With PBEsol, we obtain for the (100) TiSi2-type titanium digermanide surface (6.3 Å thick film) a surface energy of 1.83 J m⁻².